First-principles data

According to rev-vdW-DF2, a 5-atom Cu cluster on β-Si3N4(0001) with 6.0 Si-H and 6.0 NH per nm² (lowest-energy structure found, unreacted with the surface) (remark: the same calculation in r2SCAN+rVV10 missed its lab check; rests on an intact structure that is metastable against reacting with the surface; a cluster changed between flat and heaped in this method; the flat form may be barely stable, or a saddle; the flat form isn't level) has a binding energy per atom against isolated adatoms (positive if bound) of 1.38 eV, an energy to detach one atom as an isolated adatom of 1.69 eV, an energy per atom relative to the bulk metal of 1.63 eV, a binding energy per atom against free atoms (positive if bound) of 1.97 eV and an energy to split into adsorbed clusters of 3 and 2 atoms of 1.27 eV.

At the RPBE level, Ag_2 cluster on TiN(111) with O at 100% of the next-layer N sites (lowest-energy structure found, unreacted with the surface) (remark: the same calculation in r2SCAN+rVV10 missed its lab check; a cluster changed between flat and heaped in this method; an idealized termination) shows a binding energy per atom against isolated adatoms (positive if bound) of 0.34 eV, an energy to detach one atom as an isolated adatom of 0.68 eV, an energy per atom relative to the bulk metal of 1.14 eV and a binding energy per atom against free atoms (positive if bound) of 0.87 eV.

At the DFT (PBEsol) level, Ru_3 on H-terminated Ge(100)-(2×1), one H per dimer atom (energetically lowest form found, including reactive binding to the surface) (remark: the same calculation in r2SCAN+rVV10 missed its lab check; it reacts with the surface, and a lower structure may well be missing) shows a binding energy per atom against isolated adatoms (positive if bound) of 0.58 eV, an energy per atom relative to the bulk metal of 1.56 eV and a binding energy per atom against free atoms (positive if bound) of 6.21 eV.

At the r²SCAN+rVV10 level, Mn3/W(110) (lowest-energy structure found, unreacted with the surface) (remark: this method missed its lab check; its magnetic state differs between methods) shows a binding energy per atom against isolated adatoms (positive if bound) of 0.15 eV, an energy to detach one atom as an isolated adatom of 0.29 eV and a binding energy per atom against free atoms (positive if bound) of 3.66 eV.

At the DFT (PBEsol) level, platinum cluster (n = 3) on a bare alpha-phase Al2O3(0001) substrate (lowest-energy structure found, unreacted with the surface) (remark: the same calculation in r2SCAN+rVV10 missed its lab check; the flat form isn't level) shows a binding energy per atom against isolated adatoms (positive if bound) of 1.53 eV, an energy to detach one atom as an isolated adatom of 2.57 eV and an energy per atom relative to the bulk metal of 2.35 eV.

At the rev-vdW-DF2 level, Co_5 on one layer of hexagonal BN (h-BN) (lowest-energy structure found, unreacted with the surface) (remark: the same calculation in r2SCAN+rVV10 missed its lab check; a cluster changed between flat and heaped in this method; the flat form may be barely stable, or a saddle; the flat form isn't level) shows a binding energy per atom against isolated adatoms (positive if bound) of 2.12 eV, an energy to detach one atom as an isolated adatom of 2.91 eV, an energy per atom relative to the bulk metal of 2.48 eV, a binding energy per atom against free atoms (positive if bound) of 2.69 eV and an energy to split into adsorbed clusters of 3 and 2 atoms of 3.41 eV.

According to r²SCAN+rVV10, Co6/Ru(0001) (lowest-energy structure found, unreacted with the surface) (remark: this method missed its lab check) has a binding energy per atom against isolated adatoms (positive if bound) of 0.44 eV, an energy to detach one atom as an isolated adatom of 0.69 eV, a binding energy per atom against free atoms (positive if bound) of 4.46 eV, an energy to split into adsorbed clusters of 4 and 2 atoms of 1.14 eV and an energy to split into adsorbed clusters of 3 and 3 atoms of 1.07 eV.

At the DFT (PBEsol) level, Mo5/Al(111) (lowest-energy structure found, unreacted with the surface) (remark: the same calculation in r2SCAN+rVV10 missed its lab check; rests on an intact structure that is metastable against reacting with the surface) shows a binding energy per atom against isolated adatoms (positive if bound) of 1.60 eV, an energy to detach one atom as an isolated adatom of 1.97 eV, an energy per atom relative to the bulk metal of 1.87 eV, a binding energy per atom against free atoms (positive if bound) of 5.25 eV and an energy to split into adsorbed clusters of 3 and 2 atoms of 1.73 eV.

According to rev-vdW-DF2, the GaN(10-10)-supported Ti_4 cluster (bare support) (lowest-energy structure found, unreacted with the surface) (remark: the same calculation in r2SCAN+rVV10 missed its lab check; a much lower form may have been missed; rests on an intact structure that is metastable against reacting with the surface; the flat form isn't level) has a binding energy per atom against isolated adatoms (positive if bound) of 0.00 eV, an energy to detach one atom as an isolated adatom of -0.19 eV, an energy per atom relative to the bulk metal of 0.53 eV and a binding energy per atom against free atoms (positive if bound) of 4.86 eV.

According to rev-vdW-DF2, Au_5 supported on non-terminated Si(100) with a p(2×2) buckled-dimer structure (lowest-energy structure found, unreacted with the surface) (remark: the same calculation in r2SCAN+rVV10 missed its lab check; may include a change of the surface itself) has a binding energy per atom against isolated adatoms (positive if bound) of 0.12 eV.

At the r²SCAN+rVV10 level, Ti_2 cluster on the clean W-terminated WC(0001) surface (lowest-energy structure found, unreacted with the surface) (remark: this method missed its lab check) shows a binding energy per atom against isolated adatoms (positive if bound) of -0.01 eV, an energy to detach one atom as an isolated adatom of -0.01 eV, an energy per atom relative to the bulk metal of 0.19 eV and a binding energy per atom against free atoms (positive if bound) of 4.68 eV.

According to RPBE, a cluster of 2 Mn atoms on the clean (100) surface of distorted cubic TaN (lowest-energy structure found, unreacted with the surface) (remark: the same calculation in r2SCAN+rVV10 missed its lab check; rests on an intact structure that is metastable against reacting with the surface; a soft, vacancy-free slab, unlike the real crystal) has a binding energy per atom against isolated adatoms (positive if bound) of 0.38 eV, an energy to detach one atom as an isolated adatom of 0.76 eV and a binding energy per atom against free atoms (positive if bound) of 1.98 eV.

According to rev-vdW-DF2, Al_4 on single-layer WSe2 (lowest-energy structure found, unreacted with the surface) (remark: the same calculation in r2SCAN+rVV10 missed its lab check) has a binding energy per atom against isolated adatoms (positive if bound) of 0.85 eV, an energy to detach one atom as an isolated adatom of 1.76 eV, an energy per atom relative to the bulk metal of 1.42 eV, a binding energy per atom against free atoms (positive if bound) of 1.93 eV and an energy to split into adsorbed clusters of 2 and 2 atoms of 2.24 eV.

At the r²SCAN+rVV10 level, a 3-atom Pd cluster on α-cristobalite SiO2(101) with 4.9 single silanols per nm² (lowest form found, unreacted with the surface) (remark: this method missed its lab check; rests on an intact structure that is metastable against reacting with the surface) shows a binding energy per atom against isolated adatoms (positive if bound) of 0.52 eV, an energy to detach one atom as an isolated adatom of 1.04 eV and a binding energy per atom against free atoms (positive if bound) of 1.98 eV.

At the RPBE level, Al3/Mo(110) (lowest-energy structure found, unreacted with the surface) (remark: the same calculation in r2SCAN+rVV10 missed its lab check) shows a binding energy per atom against isolated adatoms (positive if bound) of 0.22 eV, an energy to detach one atom as an isolated adatom of 0.33 eV, an energy per atom relative to the bulk metal of -0.60 eV and a binding energy per atom against free atoms (positive if bound) of 3.75 eV.

At the r²SCAN+rVV10 level, a 3-atom Au cluster on bare ZrN(100) (lowest form found, unreacted with the surface) (remark: this method missed its lab check) shows a binding energy per atom against isolated adatoms (positive if bound) of 0.06 eV, an energy per atom relative to the bulk metal of 0.25 eV and a binding energy per atom against free atoms (positive if bound) of 3.57 eV.

At the DFT (PBEsol) level, supported Ru_2 cluster on bare β-phase Mo2N(001) (lowest-energy structure found, unreacted with the surface) (remark: the same calculation in r2SCAN+rVV10 missed its lab check; rests on an intact structure that is metastable against reacting with the surface) shows a binding energy per atom against isolated adatoms (positive if bound) of 0.01 eV, an energy to detach one atom as an isolated adatom of 0.02 eV, an energy per atom relative to the bulk metal of 1.70 eV and a binding energy per atom against free atoms (positive if bound) of 6.07 eV.

According to rev-vdW-DF2, Ir_5 on single-layer WS2 (lowest-energy structure found, unreacted with the surface) (remark: the same calculation in r2SCAN+rVV10 missed its lab check) has a binding energy per atom against isolated adatoms (positive if bound) of 1.76 eV, an energy to detach one atom as an isolated adatom of 2.87 eV, an energy per atom relative to the bulk metal of 2.87 eV and a binding energy per atom against free atoms (positive if bound) of 4.84 eV.

According to r²SCAN+rVV10, a cluster of 3 iridium atoms on an octahedrally coordinated (1T) HfS2 monolayer (energetically lowest form found, including reactive binding to the surface) (remark: this method missed its lab check; it reacts with the surface, and a lower structure may well be missing) has a binding energy per atom against isolated adatoms (positive if bound) of 1.26 eV, an energy per atom relative to the bulk metal of 1.46 eV and a binding energy per atom against free atoms (positive if bound) of 6.12 eV.

According to RPBE, a 3-atom Pd cluster on Ta(110) (lowest form found, unreacted with the surface) (remark: the same calculation in r2SCAN+rVV10 missed its lab check) has a binding energy per atom against isolated adatoms (positive if bound) of -0.02 eV, an energy to detach one atom as an isolated adatom of 0.00 eV and a binding energy per atom against free atoms (positive if bound) of 4.35 eV.

At the RPBE level, a 3-atom Sn cluster on bare NiSi(010), in the setting Pnma, whose b is the shortest axis (energetically lowest form found, including reactive binding to the surface) (remark: the same calculation in r2SCAN+rVV10 missed its lab check; may include a change of the surface itself; it reacts with the surface, and a lower structure may well be missing; the thin slab distorts; the surface is metastable, as it has a lower form) shows a binding energy per atom against isolated adatoms (positive if bound) of -0.12 eV and a binding energy per atom against free atoms (positive if bound) of 3.49 eV.

According to r²SCAN+rVV10, a 2-atom Sn cluster on bare tetragonal W2N(001), of the β-Mo2N type (lowest form found, unreacted with the surface) (remark: this method missed its lab check; the slab's magnetism may be an artefact; the surface is metastable, as it has a lower form) has a binding energy per atom against isolated adatoms (positive if bound) of -0.53 eV, an energy to detach one atom as an isolated adatom of -1.07 eV and a binding energy per atom against free atoms (positive if bound) of 4.41 eV.

At the RPBE level, Ru4/Ir(111) (lowest-energy structure found, unreacted with the surface) (remark: the same calculation in r2SCAN+rVV10 missed its lab check) shows a binding energy per atom against isolated adatoms (positive if bound) of 0.57 eV, an energy to detach one atom as an isolated adatom of 0.87 eV, an energy per atom relative to the bulk metal of 1.10 eV, a binding energy per atom against free atoms (positive if bound) of 4.87 eV and an energy to split into adsorbed clusters of 2 and 2 atoms of 1.15 eV.

At the r²SCAN+rVV10 level, Mo4/Ag(111) (lowest-energy structure found, unreacted with the surface) (remark: this method missed its lab check; rests on an intact structure that is metastable against reacting with the surface) shows a binding energy per atom against isolated adatoms (positive if bound) of 1.53 eV, an energy to detach one atom as an isolated adatom of 2.24 eV, an energy per atom relative to the bulk metal of 2.52 eV, a binding energy per atom against free atoms (positive if bound) of 3.47 eV and an energy to split into adsorbed clusters of 2 and 2 atoms of 1.84 eV.